Q: What does r²SCAN give for cubic HfNiPdGa in F4̄3m?
A: The calculated electronic band gap is 0.00 eV.

Q: What does HSE06 give for rhombohedral NiS₂ in R3̄m?
A: The calculated electronic band gap is 0.55 eV.
Experiment gives NiS2 (vaesite, Pa-3) a band gap of 0.27 eV (300 K, approximate value).

Q: What does HSE06 give for Rb3KRh2O6 in C2/m?
A: The calculated electronic band gap is 2.10 eV.

Q: What does HSE06 give for monoclinic Sr₃Si₈P₁₄ in P2₁/c?
A: The calculated electronic band gap is 1.57 eV.